First-principles data

1. tetragonal ordered Hf0.5Zr0.5GeO4 (I-4), Ge-site Nb (site 1 of 2), 1 in 4: HSE06@PBE computed width of the largest electronic gap close to EF 3.882 eV, computed gap between the highest occupied and lowest unoccupied levels 1.318 eV, total spin moment ms of the cell 1 μ_B, largest local spin magnetic moment μ_spin 0.650 μ_B
2. wurtzite AlP (P63mc), neutral Al interstitial, 36-atom cell: mBJ computed width of the largest electronic gap close to EF 0.975 eV, computed gap between the highest occupied and lowest unoccupied levels 0.000 eV; vs measured: undoped AlP (F-43m): band gap 2.43 eV
3. cubic Rh2MnO4 (Fd-3m), neutral Rh vacancy, 28-atom cell: LDA+U computed width of the largest electronic gap close to EF 0.324 eV, computed gap between the highest occupied and lowest unoccupied levels 0.000 eV
4. MoWO6 (P4mm): LAK computed width of the largest electronic gap close to EF 0.566 eV, computed gap between the highest occupied and lowest unoccupied levels 0.566 eV